{"compound": "Na₂PaSb₂Se₆", "space_group": "#12", "system": "121Sb Mössbauer resonance", "method": "r2SCAN+rVV10", "isomer shift against InSb (Sb) [mm/s]": -8.24, "quadrupole coupling (Sb) [mm/s]": -1.59, "field gradient Vzz (Sb) [×10²¹ V/m²]": 3.63, "field gradient's asymmetry (Sb)": 0.67}
{"compound": "Y₈NTe₄Se₃", "space_group": "#166", "method": "r2SCAN+rVV10", "colour CIELAB (L*)": 64, "colour CIELAB (a*)": 5, "colour CIELAB (b*)": 15, "colour CIELAB (C*)": 15}